First-principles data

LAK on r2SCAN geometries predicts that an O atom (bonded to 2 In, 1 Ga and 1 Zn at 1.86 to 2.48 Å) in amorphous In-Ga-Zn oxide (In:Ga:Zn = 3:1:1) (defect-free, quenched sample 6) (remark: such values missed their lab check; a learned potential made the glass) has a ¹⁷O quadrupole coupling constant (C_Q) of -3.22 MHz.

DD-PBE0 on HSE06 geometries predicts that Al on the Zr site neighboring Ge on the Zr site in monoclinic zirconia (P2₁/c) (charge 0, spin 1/2, about C1 symmetry, nucleus: Zr with 7 O at 2.03 to 2.29 Å, 2.21 Å from the atom with the most spin) (remark: a lower, rearranged state exists; the isotropic part is numerically unsure by about 3 MHz; the isotropic part lacks core polarization) has a ⁹¹Zr isotropic hyperfine coupling constant of 3.44 MHz.

r2SCAN+rVV10 gives HfO₂:Sr (Pca2₁, 3.12% cation-site substitution, 1.56% of O sites vacant for charge balance) ((001) film, +2% biaxial strain, Hf₃₁SrO₆₃ SQS cell, homogeneous polarization switching via Pbcm with O crossing the cation planes) an average displacement of the anions with respect to the cations of 0.718 angstrom and an effective anion charge averaged over the switching path of -2.09 e.

r2SCAN+rVV10 gives the reaction O-AlMe2* + H2O2 → O-AlMe(OMe)* + H2O (oxidant's insertion; following O-H* + AlMe3 → O-AlMe2* + CH4; the grafted Al is bonded to one O and one OH of the surface) on SiO₂(101) (α-cristobalite, 4.9 single silanols/nm²) (periodic cell with a 1.63 nm² cross section) a ZPE correction to the activation energy relative to the adsorbed state of -0.10 eV, a zero-point vibrational energy (ZPVE) correction to the transition state energy with respect to the isolated reactants of -0.04 eV, a ZPE correction to E_ads (before reaction) of 0.05 eV and a zero-point energy correction to the reaction energy (separated reactants to separated products) of 0.02 eV.

DFT (PBEsol) gives the band of the C-H stretch of CH3 bonded to Mo and Si (the highest in wavenumber of 3 such; 2 modes per cell) at the reacting site after the step SiHMe3 → SiMe3* + H* on pristine Mo(110) (lateral cell size 1.1 nm²) (remark: not checked against measurements; the product may have lower forms) an IR band intensity per simulation cell (electric field along the surface normal) of 2.9 km/mol.

RPBE predicts that a single Mo adatom on N-covered Rh(111) (θ_N = 0.25 ML) (remark: the same calculation in r2SCAN+rVV10 missed its lab check on metal adatoms; the added element's arrangement is assumed) has an adatom binding energy relative to the free atom (negative = bound) of -5.615 eV.

HSE06 on r2SCAN geometries predicts that an In atom (bonded to 5 O; to 6 O without the defect; 2.21 Å from the defect) at an O vacancy (charge +2; the missing O was bonded to 3 In and 1 Ga; nearest metals In at 2.2 Å, In at 2.3 Å, In at 2.5 Å, Ga at 2.6 Å and Ga at 3.1 Å) in amorphous In-Ga-Zn-O (In:Ga:Zn = 2:1:3) (remark: such values missed their lab check, which had only other elements; a learned potential made the glass) has an indium-115 quadrupolar coupling C_Q of 234 MHz.

ωB97M-V/SMD//B3LYP-D4 gives the aqueous cleavage of the Si-O bond of Si(OH)F2-OSiH3 (a cluster model of SiO2) by water (6 further explicit waters, in pure water, associative path) (remark: this method missed its lab check) a gas-phase electronic component of the free-energy barrier at 25 °C of -13.4 kJ mol⁻¹, a continuum solvation contribution to the Gibbs energy of activation at 25 °C of -10.8 kJ mol⁻¹, a ZPE part of the Gibbs barrier (25 °C) of 6.2 kJ mol⁻¹, a ΔH_therm contribution to ΔG‡(25 °C) of -2.6 kJ mol⁻¹ and a −TΔS‡ at 25 °C of 53.6 kJ mol⁻¹.